Computed values

near-interface oxygen vacancy in a-HfO$_{2}$/a-InGaZnO$_{4}$ (1.5 Å into the amorphous HfO2 from interface 2, total charge +1, reaction: H in the O vacancy → the vacancy + H on a nearby anion) was studied in r2SCAN (remark: one path at one site in one model; not checked against measurements), where its activation energy of the forward reaction equals 1.03 eV, its back-reaction barrier, E$_{b}$,rev equals 0.79 eV and its E$_{FS}$ − E$_{IS}$ equals 0.24 eV. Within r2SCAN, a Ga atom (bonded to 5 O; 3.74 Å from the defect) at interstitial H (charge -1; as H on metal; nearest metals Ga at 1.6 Å, Ga at 2.0 Å, Ga at 2.8 Å, In at 3.2 Å and In at 3.2 Å) in amorphous InGaO_x (In/Ga = 1/1) (remark: not checked against measurements; a learned potential made the glass; usually not the lowest form at this charge; without the cell's charged background, about 0.2 eV higher per unit of positive charge; with the core hole its sign may differ) is found to have an initial-state ΔBE(Ga 1s) vs. the Ga mean in the defect-free film of 0.06 eV and an initial-state Ga 1s core-level shift (CLS) from the same atom's binding energy in the pristine structure of -0.07 eV. Within r²SCAN ΔSCF, $\mathrm{Ag_{Ga}}$ in InGaZnO$_{4}$ [P2/m] (Ga and Zn ordered in rows, charge 0, atom: O with 1 Ag at 1.99 Å and 3 In at 2.23 to 2.26 Å, 2.0 Å from the defect) (remark: such values missed their lab check; less sure, as charge may have moved towards the hole) is found to have an oxygen 1s core-electron binding energy minus its value at the same site in the defect-free lattice of 0.15 eV, an O 1s core-level binding energy shift relative to the average over O sites in the perfect crystal of 0.05 eV and a screening contribution to the O 1s binding-energy shift with respect to the corresponding site in the pristine crystal of -0.57 eV. Within r²SCAN on HSE06 geometries, interstitial Ru in diamond cubic Si [Fd-3m] (charge 0, spin 1, about Td symmetry, nucleus: Si with 4 Si at 2.35 to 2.36 Å, 4.73 Å from the atom with the most spin, mean of 4 alike) is found to have a net spin within the atom's Voronoi cell of -0.003 electrons. Within r²SCAN ΔSCF on r²SCAN+rVV10 geometries, a C atom (in C7H10HfN; bonded to 2 H, N and Hf) of the adsorbed product of the step O-Hf(C5H5)(NMe2)2* → O-Hf(C5H5)(NMeCH2)* + HNMe2 (earlier: HfCp(NMe2)3 binds at O-H and loses NMe2 as HNMe2) on α-cristobalite SiO2(101) with 4.9 single silanols per nm² (coverage 0.61 per nm²) (remark: not checked against measurements; the product may have lower forms) is found to have a shift in C 1s core-electron binding energy (CEBE) from C coordinated to 3 H and one N in an isolated HfCp(NMe2)3 molecule of -1.97 eV, an initial-state C 1s binding-energy shift vs. C bound to 3 H and N in gas-phase CpHf(NMe2)3 of -0.72 eV and a relaxation contribution to the C 1s XPS chemical shift relative to carbon bonded to 3 H and one N in gas-phase tris(dimethylamido)cyclopentadienylhafnium of -1.25 eV. A Zn atom (bonded to 4 O; 3.52 Å from the defect) at interstitial H (charge +1; as a hydroxyl; nearest metals In at 2.3 Å, Zn at 2.5 Å, In at 2.6 Å, In at 2.6 Å and In at 2.9 Å) in amorphous InZnO_x (In/Zn = 1/1) was studied in r2SCAN (remark: not checked against measurements; a learned potential made the glass; without the cell's charged background, about 0.2 eV higher per unit of positive charge; with the core hole its sign may differ), where its initial-state ΔBE(Zn 1s) vs. the Zn mean in the defect-free film equals 0.00 eV and its initial-state Zn 1s core-level shift (CLS) from the same atom's binding energy in the pristine structure equals -0.01 eV. MoCl$_{4}$* dissociation to MoCl$_{3}$* + Cl* on Zn/Mo(110) with 14.3 Zn atoms/nm² (simulation cell of 1.12 nm² in the surface plane) was studied in r²SCAN+rVV10//rev-vdW-DF2 (remark: the same calculation in rev-vdW-DF2 missed its lab check on clean surfaces' barriers), where its activation energy from the adsorbed reactant equals 1.00 eV, its transition-state energy relative to the gas-phase reactant equals -1.86 eV and its transition-state energy relative to that on the clean surface, both referenced to the gas phase equals 3.87 eV. Within PBEsol + transition-state theory with r²SCAN vibrations, the Al adatom on Al-terminated D513 Cu2Al3(0001) (ideal cut) (remark: the same calculation in r2SCAN missed its lab check on pure metals' adatoms; another, rearranged cut of this plane is lower; this ideal face wouldn't be stable in equilibrium) is found to have a log10 D$_{defect}$ (cm²/s) at 300 °C of -8.6.